Calculated properties

Compound & Space group & System & Theory & Remark & Result \\
\hline
MgCu2SiS2TeSe & Cm & - & r2SCAN & - & Voigt–Reuss–Hill shear modulus 27.72 GPa; Young's modulus (Voigt–Reuss–Hill average) 73.04 GPa; enthalpy of mixing ΔH_mix from the Fmm2 end members MgCu2SiS2Se2 and MgCu2SiS2Te2 3.522 meV/atom; Poisson's ratio (Hill) 0.318; longitudinal wave speed cL in a polycrystal 4.873 km/s; S-wave velocity of the polycrystalline material 2.520 km/s \\
tetragonal Au4Cu3(100) slab & I4/mmm & 4.4 Å thick film & WC & doubtful & N(E) within ~0.2 eV of EF 0.339 states/eV per atom \\
monoclinic Mg2ZrTiN4 & P2/m & substitutional carbon on the nitrogen site (next to 3 Mg, 1 Ti and 2 Zr), on 1 of 16 sublattice sites & AM05 & - & calculated largest eigenvalue gap in the neighborhood of the Fermi level 0.479 eV; calculated HOMO-LUMO energy gap ΔEHL 0.000 eV \\
orthorhombic ordered Hf0.5Ti0.5Te2(110) slab & Imma & 5.5 Å thick film & PBEsol+DMFT & - & calculated energy band gap 0.40 eV \\
rhombohedral V6Au(10-10) slab & R-3 & 9.7 Å thick film & HSE06 & - & E_vac − EF 4.27 eV \\
tetragonal LaPrLi2In10 & I4/mmm & - & PBEsol & - & N(E) within ~0.4 eV of EF 0.759 states/eV per atom; spin polarization near the Fermi level 42.69 %; maximum site-projected spin moment 2.031 μ_B; enthalpy of mixing ΔH_mix from the P4/mmm end members LaLiIn5 and PrLiIn5 -1.199 meV/atom \\
trigonal LiRhSe2(10-10) slab & P-3m1 & 16.3 Å thick film & MS2 & doubtful: it includes the strain energy of another functional's geometry & E_surf 0.86 J/m^2 \\
Pd3Ni3Ag2Sn4 & P2/m & neutral Pd vacancy (11-fold site), 24-atom cell & BEEF-vdW & - & N(E) within ~0.4 eV of EF 0.408 states/eV per atom \\
monoclinic GaAl2AsSb2 & Cm & - & N12 & - & frequency of the lowest Γ-point optical mode (negative values denote imaginary frequencies) 63.28 cm-1 \\
cubic LaCrF6 & Fm-3m & - & HSE06 & - & harmonic average of the effective mass of holes over crystal directions 7.641 m_0; maximum site-projected spin moment 2.582 μ_B \\
LaW2Si2C & P4/mmm & Al substituting for Si, 1 in 8 & HSE06 & - & N(E) within ~0.4 eV of EF 0.316 states/eV per atom \\
TlCrVI6 & P312 & (11-20) surface, 3.5 Å film & HISS & doubtful: a label or description may not fit the structure that was computed & calculated energy band gap 3.04 eV \\
tetragonal AuIn8(101) slab & I4/mmm & 8.2 Å thick film & MS-B86bl & doubtful & N(E) within ~0.2 eV of EF 0.352 states/eV per atom \\
orthorhombic IrNi5 & Amm2 & neutral iridium vacancy, 36-atom cell, Ni-rich growth conditions & PET-OMat-S (machine-learned potential) & - & energy of formation 1.52 eV \\
tetragonal HfNbIn & I4mm & neutral indium vacancy, 27 atoms/cell & r2SCAN & - & N(E) within ~0.4 eV of EF 0.801 states/eV per atom \\
MgCd3S3Se & Pm & P substituting for S (site 3 of 3), 1 in 12 & HSE06 & - & calculated largest eigenvalue gap in the neighborhood of the Fermi level 1.991 eV; calculated HOMO-LUMO energy gap ΔEHL 0.000 eV \\
hexagonal Sc4InGaN2 & P-6m2 & neutral nitrogen self-interstitial, 32-atom cell, μi = μi(pure element) & PET-OMat-S (machine-learned potential) & - & energy of formation -0.73 eV \\
Cd2STe & Pmn21 & (100) surface, 13.1 Å film & TASK & - & ionization potential (IP) 5.86 eV \\
trigonal Sc2InAl3N6 & P-3m1 & substitutional silicon on the aluminum site (site 2 of 2), on 1 of 12 sublattice sites & HSE06 & doubtful: it includes the strain energy of another functional's geometry & ΔE_sub 2.47 eV \\
monoclinic VW3Cr2B4 & C2 & - & v2-sregTM & - & N(E) within ~0.4 eV of EF 0.532 states/eV per atom \\
rhombohedral perovskite LaCuO3 & - & substitutional antimony on the copper site, on 1 of 8 sublattice sites & r2SCAN & - & a 5.551 Å; unit-cell parameter c 13.31 Å; average nearest-neighbor distance at the 6-coordinate dopant site 1.962 Å; relative change in volume per atom 3.366 % \\
orthorhombic Mg3ZrPt2 & Pmc2_1 & - & r2SCAN+D3(BJ)-ATM & - & N(E) within ~0.4 eV of EF 0.479 states/eV per atom \\
Sc3Rh2 & - & (0001) slab, approx. thickness 11 Å, Hf instead of the outermost Sc & PBEsol+DMFT & - & maximum dynamically screened moment of a d shell in the paramagnetic state 0.023 μ_B; instantaneous d-shell moment (maximum over sites) 1.195 μ_B; effective mass enhancement 1.007 \\
monoclinic Cu2HfS3 & P2_1/m & - & PBEsol & doubtful & electron effective mass m* 0.91 m_0 \\
Ta2Si & Pnma & - & HISS & - & N(E) within ~0.4 eV of EF 0.262 states/eV per atom \\
rhombohedral W2PtAl3 & R-3m & - & BLYP & - & N(E) within ~0.4 eV of EF 0.405 states/eV per atom \\
Ta2WSi2 & P4/mbm & (100) surface, 13.1 Å film & optB88-vdW & doubtful: it includes the strain energy of another functional's geometry & E_surf 2.37 J/m^2 \\
In6PSb5 & C2/m & - & SG4 & - & N(E) within ~0.4 eV of EF 0.551 states/eV per atom \\
monoclinic BaSrAgB2S6 & Cm & - & PET-OMAD-S (machine-learned potential) & - & bulk modulus B0 41 GPa \\
monoclinic CaMg5La2 & C2/m & - & rMS-RPBEl & - & N(E) within ~0.4 eV of EF 0.835 states/eV per atom \\
orthorhombic Mn3Pt4Ni4 & Immm & - & r2SCAN & - & ΔHf -0.33 eV per atom \\
trigonal CsMgTlCl6 & P312 & - & r2SCAN+SOC & doubtful & harmonic average of the effective mass of holes over crystal directions 8.861 m_0 \\